Task: estimate the r²SCAN result for Zr3SiO8 (space group No. 121).
Answer: first-step mass uptake from ice 2.1 %